First-principles data

## regular O site near the HfO2/Si(001) interface, 0.0 Å into the Si from interface 1, the upper (001) face of Si against HfO2, total charge +1, reaction: H in a bond of the channel → H on the interface's O
r2SCAN + harmonic transition-state theory results
remark: one path at one site in one model; an end point may not be fully relaxed; the products have a lower arrangement; only H's modes are counted; no tunnelling; not checked against measurements
hydrogen/deuterium rate ratio of the back reaction at 125 °C: 4.9
hydrogen/deuterium rate ratio of the back reaction at 400 °C: 2.6

## threefold-coordinated Si atom with one dangling bond and three C neighbours, near the interface between SiO2 and 4H-SiC(1-100), 0.2 Å into the 4H-SiC from interface 1, total charge 0, reaction: Si• + H2O → Si-OH + H
r2SCAN + harmonic transition-state theory results
remark: one path at one site in one model; the products have a lower arrangement; only H's modes are counted; no tunnelling; not checked against measurements
hydrogen/deuterium rate ratio of the back reaction at 125 °C: 1.4
hydrogen/deuterium rate ratio of the back reaction at 400 °C: 1.4